Simulation summary

LDA on r²SCAN+rVV10 geometries run on a free-standing (110) film of 12 cation layers cut from cubic (Fm-3m) ZrO2, bare, held to its symmetry (remark: not checked against measurements; keeps its phase only while its symmetry is held) finished: E_surf (mean of both faces) = 1.65 J/m², ΔE vs. bulk monoclinic (P21/c) = 408.5 meV per cation, absolute electrostatic potential energy difference between the vacuum regions on either side of the slab = 0.00 eV
r²SCAN+rVV10 run on a free-standing (-111) film of 5 cation layers cut from monoclinic (P21/c) HfO2, at +3% biaxial strain, bare (remark: not checked against measurements) finished: E_surf (mean of both faces, relative to the equally strained crystal) = 1.61 J/m², energy above the unstrained bulk P21/c phase = 540.6 meV per cation, E_bulk(parent crystal, same strain) − E_bulk(monoclinic P21/c, unstrained) = 77.0 meV per cation, absolute electrostatic potential energy difference between the vacuum regions on either side of the slab = 0.00 eV
r²SCAN on r²SCAN+rVV10 geometries run on unsupported 6-cation-layer (100) slab cleaved from ferroelectric o-Hf0.5Zr0.5O2 (Pca21), polar axis [001], Hf planes alternating with Zr planes, NH-for-O substitution at a coverage of 1 per 26 Å² on each surface (remark: not checked against measurements) finished: E_surf (mean of both faces, relative to the crystal and free NH3 and H2O at 0 K) = 2.29 J/m², relative energy (references: monoclinic P21/c bulk, free NH3 and free H2O, 0 K) = 661.6 meV per cation, parent bulk phase energy with the monoclinic (P21/c) bulk set to zero = 54.6 meV per cation, total-energy change per substitution of NH for O on the bare film, with uptake of NH3 and release of H2O (negative when energetically favoured) = 1.092 eV
RPBE//rev-vdW-DF2 run on orthorhombic Rh2Si(0 1 2) surface in Pnma, No. 62, outer planes as cut: Si/Rh/Rh/Rh2 at depths of 0.0/0.2/0.3/0.9 Å, axes: 5.5 × 3.9 × 7.4 Å (remark: not checked against measurements) finished: E_surf = 1.84 J/m²
PBEsol on r²SCAN+rVV10 geometries run on isolated TiO2(100) slab of 3 cation layers cleaved from bulk anatase (I41/amd), bare surfaces (remark: not checked against measurements; it may have no barrier to the lower form; only metastable) finished: E_surf (mean of both faces) = 0.78 J/m², absolute electrostatic potential energy difference between the vacuum regions on either side of the slab = 0.00 eV
r²SCAN on r²SCAN+rVV10 geometries run on a free-standing (0001) film of 6 cation layers cut from α (corundum, R-3c) Ga2O3, indexed on a 5.0 × 5.0 × 13.4 Å cell, bare (remark: not checked against measurements) finished: E_surf (mean of both faces) = 1.26 J/m², energy relative to the bulk β (C2/m) phase = 311.7 meV per cation, energy of the crystal that it was cut from relative to the bulk β (C2/m) phase = 28.6 meV per cation, absolute electrostatic potential energy difference between the vacuum regions on either side of the slab = 0.01 eV
rev-vdW-DF2 run on orthorhombic dinickel silicide(0 0 1) surface in Pnma, No. 62, outer planes as cut: Si/Ni/Ni/Si at depths of 0.0/0.6/1.3/1.9 Å, axes: 5.0 × 3.7 × 7.0 Å (remark: not checked against measurements) finished: E_surf (at mid-range chemical potentials) = 2.29 J/m², E_surf (Si-poor limit) = 2.47 J/m², E_surf (Si-rich limit) = 2.10 J/m²
RPBE//rev-vdW-DF2 run on orthorhombic platinum silicide(1 1 0) surface in Pnma, No. 62, outer planes as cut: Pt2/Si/Si/Pt at depths of 0.0/0.6/1.0/1.5 Å, axes: 5.7 × 3.6 × 6.0 Å (remark: not checked against measurements) finished: E_surf (at mid-range chemical potentials) = 1.25 J/m²
HSE06 on r²SCAN+rVV10 geometries run on free-standing wz-AlN(10-10) (bulk space group P6_3mc, thickness of 6 cation layers), bare surfaces (remark: not checked against measurements) finished: E_surf (mean of both faces) = 2.36 J/m², energy relative to bulk wurtzite (P63mc) = 378.3 meV per cation, absolute electrostatic potential energy difference between the vacuum regions on either side of the slab = 0.00 eV
optB88-vdW//rev-vdW-DF2 run on tetragonal tantalum trialuminide(1 0 0) surface in I4/mmm, No. 139, axes: 3.8 × 3.8 × 8.6 Å (remark: not checked against measurements) finished: E_surf = 1.99 J/m²